Computed values

We ran PW91 on hafnium titanium nitride (HfTiN) [#65] (1 + 1 superlattice) and found that its near-Fermi-level density of states (DOS, window half-width ≈ 0.4 eV) is 0.495 states/eV per atom. We ran DFT (PBE) on molybdenum tungsten nitride (MoWN2) [#156] (4 + 4 superlattice) and found that its ρ_calc is 12.55 g/cm3, its average distance from each atom to its closest neighbor is 2.165 angstrom, its lattice parameter a is 2.859 angstrom, its unit-cell parameter c is 23.01 angstrom, its average distance d_avg from Mo to the 6 nearest atoms is 2.189 angstrom and its average distance d_avg from W to the 6 nearest atoms is 2.190 angstrom. When ZrTiSi2 [Pmn21] is calculated with vdW-DF-cx, the volume per atom is 16.2 Å3/atom. When germanium-I is calculated with Tersoff (force field), the incompressibility is 76 GPa. Measurements on it find a bulk modulus of 76.8 GPa. We ran PBE+D2 on a sheet of MoSe2 (two layers, turned 180°, Se over Mo) and found that its electron affinity χ is 3.97 eV. We ran PET-OMAD-S (machine-learned potential) on hafnium zirconium titanium oxide (Hf2ZrTiO8) [#115] (2 + 2 superlattice) and found that its volume per atom is 10.6 Å3/atom. We ran DFT (PBEsol) on barium strontium zirconium oxide (BaSrZr2O6) [#123] (remark: doubtful) and found that its volume per atom is 14.3 Å3/atom. We ran HSEsol on a freestanding sheet of MoS2 (molybdenum(IV) sulfide) and found that its electron affinity χ is 4.00 eV. When indium gallium aluminum nitride (InGaAl2N4) [#6] (1 + 1 superlattice) is calculated with PBE+D3(BJ), the calculated E_g is 1.57 eV. We ran rev-vdW-DF2 on a freestanding sheet of GeC (germanium carbide) (two layers, parallel, C over Ge) and found that its lattice parameter a is 3.230 angstrom, its average distance from each atom to its closest neighbor is 1.865 angstrom, its distance between the outermost atomic planes is 3.510 angstrom and its distance between the centres of the two layers is 3.502 angstrom. We ran DFT (LDA) on SnSi2GeO8 [#115] (2 + 2 superlattice) and found that its directional harmonic mean hole mass ⟨1/m_h*⟩⁻¹ is 2.304 m₀. We ran DFT (PBE) on HfTiB2 [Pmc21] and found that its volume per atom is 11.9 Å3/atom. When MgCdHg2Te4 [Pm] (1 + 1 superlattice) is calculated with SevenNet-0+D3(BJ) (machine-learned potential), the VRH shear modulus G is 7.63 GPa, the isotropic Young's modulus in the Voigt–Reuss–Hill (VRH) scheme is 21.48 GPa, the ν_H is 0.408, the longitudinal wave speed c_L in a polycrystal is 2.787 km/s, the transverse elastic wave velocity in the polycrystal is 1.101 km/s and the Debye temperature from elastic constants is 114.0 K. We ran DFT (PBEsol) on SnPtS2SeTe [Pm] (2 + 2 superlattice) and found that its average distance d_avg from Pt to the 6 nearest atoms is 2.498 angstrom and its average distance d_avg from Sn to the 6 nearest atoms is 2.698 angstrom. When a freestanding sheet of Cd2AsBr (two layers, parallel, Cd over Cd) is calculated with DFT (r2SCAN) (remark: doubtful), the E_vac − E_F is 4.60 eV. When Mo2W2S4Se3Te [#6] (1 + 1 superlattice) is calculated with DFT (LDA), the directional harmonic mean hole mass ⟨1/m_h*⟩⁻¹ is 0.881 m₀. When CrFe [P4/nmm] (2 + 2 superlattice) is calculated with DFT (PBEsol) (remark: not the ground state), the ρ_calc is 8.181 g/cm3, the average distance from each atom to its closest neighbor is 2.419 angstrom, the lattice parameter a is 2.830 angstrom, the unit-cell parameter c is 5.467 angstrom, the average distance d_avg from Cr to the 8 nearest atoms is 2.421 angstrom and the average distance d_avg from Fe to the 8 nearest atoms is 2.426 angstrom. When iron cobalt boride (FeCoB2) [#51] (1 + 1 superlattice) is calculated with DFT (PBE), the E_form is -0.37 eV per atom. When Pt2Pd3 intermetallic [#71] is calculated with EAM (force field), the volume per atom is 14.7 Å3/atom. We ran TPSS on SnSb (tin antimonide) [#191] (4 + 4 superlattice) and found that its near-Fermi-level density of states (DOS, window half-width ≈ 0.4 eV) is 0.538 states/eV per atom. When HfTiNb2C2N2 [#156] (2 + 2 superlattice) is calculated with DFT (LDA), the near-Fermi-level density of states (DOS, window half-width ≈ 0.4 eV) is 0.262 states/eV per atom. When a freestanding sheet of InS (indium monosulfide) (two layers, parallel, S over S) is calculated with PET-OMat-S+D3(BJ) (machine-learned potential), the binding energy per unit area between the two layers is 0.174 J m⁻². When Ge2SnSiO8 [#1] (2 + 2 superlattice) is calculated with MACE-MPA-0+D3(BJ) (machine-learned potential), the E_form is -2.03 eV per atom. We ran DFT (PBEsol) on gadolinium lanthanum yttrium oxide (Gd2LaYO6) [#156] (1 + 1 superlattice) and found that its maximum site-projected spin moment is 6.778 μ_B.